- Rb3TiSe3 in C2/m: r²SCAN+rVV10 shifted to the HSE06 gap computed optical absorption onset relative to E_g 0.09 eV, photon energy at which the direct absorption coefficient reaches 10 μm⁻¹ 3.37 eV, absorption coefficient at 589 nm from direct transitions 1.6 per μm, maximum theoretical PV efficiency for a 0.5-micrometer-thick absorber (direct absorption only) 18.7 %
- Mn2Fe3Cr(PO4)6 in P1: DFT-HSE06 computed direct band gap 1.17 eV
- tetragonal Ru2CaAs2 in I4/mmm: DFT-r2SCAN abs. cross section per particle volume (small sphere in water, 400–700 nm) 16 μm²/μm³, abs. cross section per particle volume (small sphere in water, 700–1350 nm) 6.6 μm²/μm³
- Pd8Ga2Al in C2/m: DFT-r2SCAN average Bader charge of Pd -0.40 e, average Bader charge of Ga 0.70 e, average Bader charge of Al 1.82 e
- hexagonal Cu3Ta2Ge in P63/mmc: DFT-r2SCAN E_f -0.11 eV/atom
- Ti2TaV2B6 in Cmmm: DFT-r2SCAN imaginary dielectric function ε_2 (interband only) at 0.5 eV 60, imaginary dielectric function ε_2 (interband only) at 0.75 eV 47, imaginary dielectric function ε_2 (interband only) at 1 eV 37, imaginary dielectric function ε_2 (interband only) at 1.25 eV 30, imaginary dielectric function ε_2 (interband only) at 1.5 eV 25, imaginary dielectric function ε_2 (interband only) at 2 eV 21
- ThRhSn in P-62m: DFT-r2SCAN E_f -0.98 eV/atom
- Tl3InSe2 in C2/m: r²SCAN+rVV10 number of 4p electrons per selenium atom in filled states 4.5, centre of gravity of the occupied Se 4p states with respect to the Fermi energy -3.13 eV